Calculated properties

Crystal & Space group & Functional & Mean atomic volume [Å^3/atom] \\
\hline
LiHSO4 & P1 & r2SCAN+rVV10 & 12.3 \\
rubidium lutetium yttrium oxide Rb2LuYO4 & P2/m & r2SCAN & 16.7 \\
La-Ni-Ir compound La2Ni3Ir & R-3m & r2SCAN & 16.9 \\
lithium promethium oxide LiPmO2 & P4/mmm & r2SCAN & 11.9 \\